Calculated properties

At the PBEsol level, Mn2Ge (P63/mmc) shows an atomic volume of 12.2 Å^3/atom.
At the TM level, ZnNiZrSi2 (I-4m2) shows an enthalpy of formation of -0.65 eV atom⁻¹.